We ran r2SCAN meta-GGA on orthorhombic V12ZnGe3 (space group Pmmm, orthorhombic) and found that its plasma energy is 1.84 eV, its r.m.s. Fermi speed is 1.32 ×10⁵ m/s, its ρ·λ is 21.1 ×10⁻¹⁶ Ω m², its min. plasma freq. is 1.67 eV, its maximum Drude plasma frequency is 2.05 eV and its ρλ along the most favorable axis is 18.0 ×10⁻¹⁶ Ω m².